DFT results

Co3PtN (space group Pm-3m) by vdW-DF-cx → net magnetic moment 1.00 μB per atom
ScAlPAs (space group R3m) by r2SCAN+D3(BJ)-ATM → mean electron effective mass 1.65 electron masses
InAuNiSn (space group P3m1) by DFT (PBEsol) → elastic constant C13 82.68 GPa, elastic constant C33 195.0 GPa, elastic constant C44 52.34 GPa, Drude plasma energy (mean over directions) 6.947 eV, Drude plasma energy (in the basal plane) 7.724 eV, Drude plasma energy (along c) 5.046 eV
Pt2CdCu (space group P4mm) by PET-OMAD-S (machine-learned potential) → volume 15.0 Å³ per atom